Within HSE06 hybrid DFT, Zr₃Co₃Zn₂Hg [Amm2, no. 38] (remark: doubtful: the cell isn't fully relaxed) is found to have a magnetization M of 0.4 μB per atom.